{"compound": "amorphous InGaZnO4 generated with a cooling rate of 270 K/ps", "system": "O atom (neighbours Ga at 1.91 Å (which has 4 O), Zn at 1.97 Å (4 O), Zn at 2.05 Å (5 O), In at 2.63 Å (6 O); 1.75 Å from the defect) at an O vacancy (charge +2; the missing O was bonded to 1 In, 1 Ga and 1 Zn; nearest metals Ga at 1.7 Å, Zn at 2.4 Å, In at 2.9 Å, Zn at 3.1 Å and In at 3.6 Å)", "method": "r²SCAN", "remark": "not checked against measurements; a learned potential made the glass; the structure isn't a minimum in HSE06; without the cell's charged background, about 0.2 eV higher per unit of positive charge; with the core hole its sign may differ", "initial-state chemical shift of the O 1s binding energy from its mean in the defect-free film [eV]": 0.64, "change in the atom's initial-state O 1s binding energy on introducing the defect [eV]": 0.71}
{"compound": "beta-ZrF4 (100)", "system": "reaction Zr* + 4 F* + 4 CH3OH(g) → Zr vacancy + Zr(OCH3)4(g) + 4 HF(g) at a top Zr atom (originally bonded to 6 F), surface unit cell of 1.54 nm²", "method": "rev-vdW-DF2//r2SCAN+rVV10", "remark": "r2SCAN+rVV10 missed its lab check on which materials etch", "net reaction energy per atom removed [eV]": 4.38}
{"compound": "reaction Mo(PhEt)* → Mo* + PhEt* on Mo(110)", "system": "PhEt: ethylbenzene", "method": "harmonic transition-state theory on optB88-vdW//rev-vdW-DF2", "remark": "the same calculation in rev-vdW-DF2 missed its lab check on barriers", "log₁₀ of the forward rate constant kf (s⁻¹) at 200 °C": 8.8, "log₁₀ of the forward rate constant kf (s⁻¹) at 300 °C": 9.6, "log₁₀ of the forward rate constant kf (s⁻¹) at 400 °C": 10.1, "log10 of the reverse reaction rate per site in s⁻¹ at unit coverages and 300 °C": 8.7}
{"compound": "transition structure for formation of SiCl3I and SiH3I via gas-phase ligand exchange of SiHCl3 with SiH2I2", "system": "S = 0 pathway", "method": "ωB97X-D3(BJ)", "Si-H distance (breaking bond) [angstrom]": 1.60, "Si–H Mayer BO (bond being broken)": 0.49, "Si-I distance (breaking bond) [angstrom]": 2.74, "Si–I Mayer BO (bond being broken)": 0.65, "forming Si–I bond length [angstrom]": 2.74, "Si–I Mayer bond order (forming bond)": 0.65}
{"compound": "Cu2O(100) with 5.6 bridging OH/nm² (model of native copper oxide)", "system": "reaction Hf(NMe2)4 → Hf(NMe2)3* + NMe2* (Hf(NMe2)4 = tetrakis(dimethylamido)hafnium) at a full inhibitor layer of aniline (bound by aniline + OH* → C6H6N* + H2O; 4.2 per nm²), less one molecule per cell,, 1.43 nm² surface unit cell", "method": "r2SCAN+rVV10", "length of the reacting Hf–O bond in the transition-state structure [angstrom]": 2.04, "length of the reacting N–Cu bond in the transition-state structure [angstrom]": 1.99, "length of the reacting Hf–N bond in the transition-state structure [angstrom]": 3.06}
{"compound": "Co in place of one Al atom 2.4 Å below the Al(111) surface", "method": "BEEF-vdW on rescaled rev-vdW-DF2 geometries", "remark": "the same calculation in rev-vdW-DF2 missed its lab check on pure metals; a lower magnetic state may have been missed; reference state: a lower magnetic state may have been missed", "impurity segregation energy, E(this site) − E(same site type 4.7 Å deep) [eV]": 0.12}
{"compound": "Si(111) with one H bonded to every outermost Si atom", "system": "etch step (*Si)GeF3 + F2(g) → *SiF + GeF4(g) (F2 breaking the last Ge-Si back bond), surface unit cell of 1.15 nm²", "method": "r2SCAN+rVV10", "remark": "not checked against measurements", "reaction energy from the separated reactants to the separated products [eV]": -6.34}
{"compound": "4H-SiC(0001) with single-bilayer steps and hydrogen passivation everywhere but the reaction site", "system": "reaction BH3(g) → BH2* + H* (dissociative adsorption) at two neighbouring atoms of a step's edge (bare C and bare C), surface cell area 2.62 nm²", "method": "rev-vdW-DF2//r2SCAN+rVV10", "remark": "not checked against measurements", "E_ads before reaction (negative = bound) [eV]": -0.84, "reaction energy with the separated reactants as the zero of energy, to the product [eV]": -4.45}
{"compound": "amorphous oxide with a metal composition of In:Ga:Zn = 2:1:2", "system": "O atom (bonded to 1 In and 3 Zn at 1.96 to 2.21 Å), non-defective cell, melt-quench realization 4", "method": "r2SCAN with semicore states", "remark": "such values missed their lab check; a learned potential made the glass; the sign means little, as η is near 1", "C_Q(¹⁷O) [MHz]": -3.43}
{"compound": "HfO2(001) (monoclinic, clean surface)", "system": "C atom (in C2H6Al; bonded to 3 H and Al, and to Hf of the surface) of reacted AlMe3 (split into C2H6Al (on Hf and O) and CH3 (on Hf)), areal coverage of 0.95 per square nanometer", "method": "PBEsol ΔSCF on r2SCAN+rVV10 geometries", "remark": "its lab check passed, but had no case like this; the surface is metastable, as it has a lower form; other products may be lower", "binding energy Eb of the carbon 1s level with respect to the vacuum level of the surface without adsorbates (calibrated to one measured line) [eV]": 289.19}
{"compound": "fcc Rh Σ9 (114)[1-10] symmetrical tilt grain boundary with Cu impurity", "system": "ground-state solute position, one solute per 1.23 nm² of boundary", "method": "r²SCAN", "nearest Rh neighbour distance from the Cu solute [angstrom]": 2.56, "Bader charge of the Cu solute [e]": 0.21, "site volume of the Cu solute from Voronoi tessellation [Å^3]": 13.5}
{"compound": "molybdenum monophosphide", "space_group": "P-6m2, hexagonal", "system": "isolated 1.12 nm thick (10-10) slab, 8 atomic layers thick, different top and bottom surfaces, ordered adsorption of F (9.7 atoms/nm²) on the P-terminated top only, conduction along [0001] at 300 K", "method": "PBEsol + non-self-consistent spin-orbit coupling on rescaled r2SCAN geometries", "remark": "not checked against measurements", "G_ball/W [G₀/nm]": 7.58, "conductance per unit cross-section in the ballistic limit [×10¹⁵ S/m²]": 0.527, "ballistic conductance per area normalized to the bulk value": 0.696, "CRTA conductivity divided by the bulk value at identical τ": 0.409, "ballistic conductance normalized to the clean-film value in the same crystallographic direction": 0.884}
{"compound": "adsorbed In cluster of size n = 6 on an isolated MoS2 monolayer with a 1/16 fraction of S vacancies in its top S plane", "system": "unreacted with the surface", "method": "HSE06+D3(BJ)//r2SCAN+rVV10", "remark": "the same calculation in r2SCAN+rVV10 missed its lab check; a larger cell may hold a lower, longer shape; the program warned about an electronic state; the flat form isn't level", "energy of the heaped or upright form less the flat-lying form [eV]": 0.25}
{"compound": "bare W(110) surface", "system": "surface W atom (bonded to 10 W, and to Si of the adsorbate; 0.1 Å above the adsorbate-free surface's top heavy atom; one of 3 alike) beside reacted Si(nPr)Cl3 (split into C3H7Si (on W) and 3 × Cl (on W)), areal coverage of 0.88 per square nanometer", "method": "r2SCAN on r2SCAN+rVV10 geometries", "remark": "other products may be lower", "Bader charge on W in the ground state [e]": 0.10, "Bader atomic charge q(W) in the core-hole final state, hole charge counted [e]": -0.50, "full span of initial-state W 4f7/2 XPS shifts within the set of like atoms (highest − lowest) [eV]": 0.40}
{"compound": "polar AbA BcB configuration of parallel bilayer MoSe2", "system": "under -4% biaxial strain, stacking listed bottom to top, anions in uppercase", "method": "optB86b-vdW", "remark": "not checked against measurements", "electrostatic potential of the top vacuum region relative to the bottom one [mV]": -35.9, "interlayer shear frequency ωS in the rigid-layer model [cm^-1]": 16.3, "layer-breathing mode (LBM) frequency for rigid layers [cm^-1]": 28.4, "splitting between the two highest valence bands at K [meV]": 39, "interlayer electrostatic potential difference (top minus bottom, averaged over each layer's atoms) [mV]": -32.9}
{"compound": "polar orthorhombic (Pca21) Hf0.5Zr0.5O2 with Ge on 6.25% of the cation sites", "system": "(001) film at -1% biaxial strain, one quasi-random Hf15Zr15Ge2O64 cell, lowest unconstrained path found for polarization reversal in 32 formula units", "method": "r2SCAN+rVV10", "remark": "not checked against measurements", "energy barrier to polarisation reversal, ΔEb [meV per formula unit]": 19.4}
{"compound": "reaction PbOF(g) + e⁻ → PbO⁻(g) + F(g)", "method": "B2GP-PLYP-D3(BJ)//ωB97X-D3(BJ)", "remark": "not checked against measurements", "0 K thermochemical threshold energy [eV]": 1.79}
{"compound": "amorphous Ta2O5 with 4.7 OH per nm²", "system": "reaction O-H* + AlMe2Cl → O-AlMeCl* + CH4 (first ligand exchange), 1.27 nm² cell", "method": "r2SCAN+rVV10", "remark": "not checked against measurements; one patch of a glass that a learned potential made; other bonds change too", "E_ads before reaction (negative = bound) [eV]": -2.28}
{"compound": "α-aluminium oxide", "space_group": "R-3c, rhombohedral", "system": "Zn-on-Al substitution (Zn_Al), minimum-energy configuration at every charge state", "method": "HSEsol", "remark": "the supercell may bias an open shell's anisotropy; not checked against measurements", "rate of change of the formation energy with equibiaxial tensile strain in (001), charge +1, Fermi level at the top of the valence band [meV/%]": -23, "formation energy strain slope, uniaxial tension ∥ [100], q = +1, EF − E_VBM = 0 [meV/%]": -8}
{"compound": "the gas-phase ion-pair formation e⁻ + HfCpMe → HfMe⁺ + Cp⁻ + e⁻", "method": "r2SCAN-D4//ωB97X-D3(BJ)", "remark": "not checked against measurements", "0 K thermochemical threshold energy [eV]": 8.98}
{"compound": "the reaction AlH(CH3)2Br* → AlH(CH3)Br* + CH3* on Al-terminated γ-TiAl(110)", "method": "r2SCAN+rVV10//rev-vdW-DF2", "remark": "this method puts whole depositions too far uphill; a bond is so stretched that an adsorbate may be little more than its pieces; the slab's lower magnetic state isn't used", "reaction energy at infinite separation of the adsorbed species [eV]": 0.15}
{"compound": "H/Ge(100)-(2×1) at 1 ML coverage (one H on each dimerized Ge)", "system": "gain peak (mostly the antisymmetric deformation of CH3 bonded to N) in the infrared difference spectrum (after less before, reacting groups only, field normal to the surface, 20 cm-1 line width) of the step Ge-H* + SiMe3(NMe2) → Ge-NMe2* + SiHMe3, 1.3 nm² supercell", "method": "r2SCAN+rVV10", "remark": "not checked against measurements; this method's intensities are noisy on Si and Ge, and weak ones by twofold or more; the product may have lower forms", "IR band strength gained per cell, quoted for a single line with the same peak height [km/mol]": 5.4}
{"compound": "isolated neutral K–As atom pair", "system": "lowest-energy electronic state found", "method": "scalar-relativistic r2SCAN", "highest occupied orbital eigenvalue εH at 0.5 Å [eV]": -3.76, "highest occupied orbital eigenvalue εH at 0.6 Å [eV]": -3.64, "highest occupied orbital eigenvalue εH at 0.7 Å [eV]": -3.34, "highest occupied orbital eigenvalue εH at 0.8 Å [eV]": -3.22, "highest occupied orbital eigenvalue εH at 0.9 Å [eV]": -3.86, "highest occupied orbital eigenvalue εH at 1 Å [eV]": -3.89}
{"compound": "t-Hf0.5Zr0.5O2:Ba (P42/nmc) with 3.12% Ba on the cation sublattice and 1.56% charge-compensating V_O on the O sublattice", "system": "epitaxially strained to the (001) plane of the polar phase at +1% biaxial strain, in its own lowest-energy orientation, single Zr16Hf15BaO63 SQS", "method": "r2SCAN+rVV10", "remark": "not checked against measurements; the tetragonal cell is distorted, and is tetragonal only on average", "one third of the trace of the optical dielectric tensor": 4.84}
{"compound": "a 4-atom In cluster on bare tetragonal W2N(001), of the β-Mo2N type", "system": "lowest form found, unreacted with the surface", "method": "RPBE", "remark": "the same calculation in r2SCAN+rVV10 missed its lab check; the surface is metastable, as it has a lower form", "−E_form per atom of the adsorbed cluster, relative to isolated adatoms (positive = stable) [eV]": 0.00, "E_(N−1) + E1 − EN (adsorbed clusters and isolated adatom) [eV]": 0.03, "cohesive energy per atom of the adsorbed cluster, including its bonding to the surface, vs. free atoms (positive = bound) [eV]": 2.50, "binding energy relative to separate adsorbed clusters of 2 and 2 atoms (positive if bound) [eV]": 0.44}
{"compound": "amorphous In-Zn-O with In:Zn = 1:3", "system": "O atom (bonded to 1 In and 3 Zn at 1.95 to 2.14 Å), non-defective cell, melt-quench realization 2", "method": "LAK on r2SCAN geometries", "remark": "such values missed their lab check; a learned potential made the glass; the sign means little, as η is near 1", "C_Q(¹⁷O) [MHz]": -1.93}
{"compound": "M-phase (P21/c) ZrO2 (011) film with 3 layers of metal ions and vacuum on both sides", "system": "no adsorbates", "method": "LDA on r2SCAN+rVV10 geometries", "remark": "not checked against measurements", "surface formation energy (mean of both faces) [J m⁻²]": 1.83, "ΔE_tot w.r.t. the bulk P21/c phase [meV per cation]": 1447.5, "abs. face-to-face vacuum-level offset [eV]": 0.60}
{"compound": "bare TiN (100) substrate", "system": "C atom (bonded to 3 H and N; one of 10 alike) of intact adsorbed Ta(NMe2)5, areal coverage of 0.86 per square nanometer", "method": "PBEsol ΔSCF on r2SCAN+rVV10 geometries", "remark": "not checked against measurements; the hole is probably overscreened in this small cell", "ΔEB(C 1s) relative to C bound to 3 H and N in PDMAT vapor, vacuum-referenced by adding the adsorbate-free surface's work function [eV]": -1.72}
{"compound": "polar o-ZrO2 with 3.12% of the cations replaced by Ba and 1.56% of the O sites left vacant as compensation", "system": "(001) thin film, in-plane biaxial strain +2%, one Zr31BaO63 quasirandom supercell, homogeneous ferroelectric switching along the Pbcm path in which O²⁻ penetrates the cation planes", "method": "r²SCAN", "remark": "the same calculation in r2SCAN+rVV10 missed its lab check; real films switch at far lower fields", "ideal coercive field from the steepest point of the switching energy profile, forward [MV/cm]": 15.1, "backward-switching intrinsic Ec, from the steepest gradient of the energy–polarization path [MV/cm]": 14.9}
{"compound": "polar o-ZrO2 with 6.25% of the cations replaced by Al and 1.56% of the O sites left vacant as compensation", "system": "epitaxially strained to the (111) plane of the polar phase at +2% biaxial strain, in its own lowest-energy orientation, single Zr30Al2O63 SQS", "method": "r²SCAN", "remark": "not checked against measurements; the polar phase is strongly distorted; the best-oriented polar phase is strongly distorted", "energy above the polar Pca2_1 film [meV per formula unit]": 0.0}
{"compound": "hydroxylated anatase TiO2(001), with 4.7 terminal OH per nm²", "system": "reaction O-H* + MoO2Cl2 → O-MoO2Cl* + HCl (first ligand exchange), 1.28 nm² cell", "method": "transition-state theory on ωB97M-V//r2SCAN+rVV10", "remark": "r2SCAN+rVV10 missed its lab check on barriers; a more strongly bound state lies off this path; the products lie above the transition state", "log10 k (s⁻¹) for barrier crossing from the adsorbed state, 100 °C": 5.1, "log10 k (s⁻¹) for barrier crossing from the adsorbed state, 200 °C": 6.6, "log10 k (s⁻¹) for barrier crossing from the adsorbed state, 300 °C": 7.6, "log10 k (s⁻¹) for barrier crossing from the adsorbed state, 400 °C": 8.3}
{"compound": "amorphous SiO2 with 1.4 free OH per nm²", "system": "etch step (*O)3Si(OH) + HF(g) + HF(g) → (*O)2SiF(OH) + *OH + HF(g) (HF breaking the Si-O back bond, with a second HF as the proton's relay), at the Si that starts bonded to O at 1.62, O at 1.64, O at 1.64 and O at 1.66 Å, whose 1.66 Å bond breaks, 1.45 nm² cell", "method": "HSE06-D3(BJ)//r2SCAN+rVV10 with a ωB97M-V cluster correction", "remark": "not checked against measurements; one patch of a glass that a learned potential made; one site of one small amorphous model; the surface is metastable, as it has a lower form", "total binding energy of the two coadsorbed reactants relative to the free molecules and surface (negative if bound) [eV]": -1.20}